{"formula": "monoclinic Ga2O3", "case": "Ga-site Ni (Ni(Ga)), octahedral Ga site, charge +1, no free-carrier scattering, 1e20 defects/cm³", "xc": "PBEsol (partly with r2SCAN force constants) + T-matrix and Boltzmann transport", "remark": "the same calculation in r2SCAN missed its lab check on dopants that give free carriers; the defect's scattering is probably a little low; the change in the bonds probably reaches beyond the atoms calculated; the longest shear waves are probably too slow", "mean defect scattering rate of 1 THz phonons [ns⁻¹]": 0.18}
{"formula": "reaction H2* → 2 H* on Al-terminated γ-TiAl(110) precovered with 11.0 Cl per nm²", "case": "1.37 nm² cell", "xc": "RPBE//rev-vdW-DF2", "remark": "the surface itself rearranges; the layer rearranges into a lower form than its reference; the layer has a lower arrangement that the search missed; the barrier may be too high, as the path starts above the reactants' lowest state; counts from the reactant's rearranged layer; the top may be too high, as its layer is in a higher form than the reactant's; may include a further rebuilding of the surface; the layer is metastable; the saddle is mainly another motion than the bond's breaking", "forward activation barrier from the adsorbed reactant [eV]": 1.90}